First-principles data

Q: What does DFT-PBEsol give for an isolated Ga adatom on Pd(100)?
A: The nearest-neighbour distance to Pd at the preferred adsorption site is 2.42 Å, the had at the global-minimum site (zero at the clean surface's outermost atom) is 1.38 Å, the Bader charge in the ground-state adsorption site is 0.55 e and the Hirshfeld spin moment (absolute value) of the adsorbed atom at its global-minimum adsorption site is 0.00 Bohr magnetons.